Calculated properties

Al5Rh4Ru (P4/mmm, No. 123)
functional: r2SCAN meta-GGA
σ_abs/V for a small spherical nanoparticle in water at λ = 400–700 nm: 18 μm²/μm³
σ_abs/V for a small spherical nanoparticle in water at λ = 700–1350 nm: 6.7 μm²/μm³

Ga3Ir4MgY2 (P-4m2, No. 115)
functional: r2SCAN meta-GGA
σ_abs/V for a small spherical nanoparticle in water at λ = 400–700 nm: 13 μm²/μm³
σ_abs/V for a small spherical nanoparticle in water at λ = 700–1350 nm: 5.3 μm²/μm³